compound; symmetry; case; method; result
ordered WReS2Te0.5Se1.5; #6; at p = 1.5 GPa; PBE; density of electronic states g(E) within roughly 0.4 eV on either side of the Fermi level 0.385 states/eV per atom
SnSi2; #156; lattice fixed to that of GeSi2; PBE; density of electronic states g(E) within roughly 0.4 eV on either side of the Fermi level 0.093 states/eV per atom
ReMoS3Se; #25; +2.4% shear, axes [001] and [100]; PBE+D3(BJ); "density of electronic states g(E) within roughly 0.4 eV on either side of the Fermi level 0.430 states/eV per atom; total energy per atom referenced to zero strain 2.475 meV atom⁻¹; shear stress 1.863 GPa"
Ga6PNAs4; #25; -; PBEsol; density of electronic states g(E) within roughly 0.4 eV on either side of the Fermi level 0.037 states/eV per atom